Simulation summary

At the GGA-PBEsol level, GaInN2 (#156) (at 1.5 GPa) shows a lowest q = 0 optical phonon frequency ν_opt (minus sign if imaginary) of 103.5 cm⁻¹, a mean κ_lat (T = 300 K) of 83.42 W/m·K, a lattice thermal conductivity κ⊥ (normal to c) at 300 K of 90.35 W/m·K, a lattice thermal conductivity in the c direction at 300 K of 69.56 W/m·K and an orientation-averaged phonon thermal conductivity at 300 K for isotopically pure material of 87.56 W/m·K.
At the r²SCAN level, FeNb2O9Pb3 (#164) (on the lattice of Ba3FeNb2O9) (remark: doubtful: a control may not isolate what it is meant to, or may not be quite as described) shows a lowest q = 0 optical phonon frequency ν_opt (minus sign if imaginary) of -403.2 cm⁻¹.
According to r²SCAN, Br4In3Tl (#65) has a lowest q = 0 optical phonon frequency ν_opt (minus sign if imaginary) of -39.96 cm⁻¹, a mean high-frequency relative permittivity of 5.464 and a n_avg (long-wavelength limit, mean over directions) of 2.338.
At the r²SCAN level, GaAlP2 (R3m) (-0.75% biaxial strain in the (0001) plane) shows a lowest q = 0 optical phonon frequency ν_opt (minus sign if imaginary) of 100.3 cm⁻¹.
At the MEAM (force field) level, gamma′-AlPt3 (-2.25% uniaxial strain along [111]) shows a lowest q = 0 optical phonon frequency ν_opt (minus sign if imaginary) of 127.8 cm⁻¹.
According to GGA-PBEsol, Be2CuAlTe4 (I-42m) (at 1.5 GPa) has a lowest q = 0 optical phonon frequency ν_opt (minus sign if imaginary) of 73.26 cm⁻¹, a mean high-frequency relative permittivity of 8.690 and a n_avg (long-wavelength limit, mean over directions) of 2.948.
According to GGA-PBEsol, CsSiS3 (P-1) (-0.75% uniaxial strain along [100]) has a lowest q = 0 optical phonon frequency ν_opt (minus sign if imaginary) of 51.40 cm⁻¹, a mean high-frequency relative permittivity of 4.776 and a n_avg (long-wavelength limit, mean over directions) of 2.185.
At the SevenNet-0 (machine-learned potential) level, B2Al4P5As (P3m1) shows a lowest q = 0 optical phonon frequency ν_opt (minus sign if imaginary) of 49.72 cm⁻¹.